Formula	System	Method	Remark	Result
a free-standing (101) film of 8 cation layers cut from polar orthorhombic (Pca21) ZrO2	polar axis c, with 1 × (Cl⁻ added on the positive face and H⁺ added on the negative face) per 37 Å² cell	r2SCAN on r2SCAN+rVV10 geometries	not checked against measurements; the bare film is only metastable	HCl adsorption energy per pair of charges placed on the faces, relative to the clean slab (negative if exothermic) -3.641 eV
free-standing (011) slab of polar orthorhombic (Pca21) Hf0.5Zr0.5O2 with 8 cation layers	polar axis c, Hf and Zr in alternate planes, with 1 × (F⁻ added on the positive face and O replaced by F on the negative face) per 37 Å² cell	HSE06 on r2SCAN+rVV10 geometries	not checked against measurements; the bare film is only metastable	formation energy per surface charge pair from the bare film and HF, with H2O as byproduct (negative values are favorable) -3.637 eV; ionisation potential shift relative to the clean slab (measured from the bulk valence band maximum, averaged over the two faces) 1.42 eV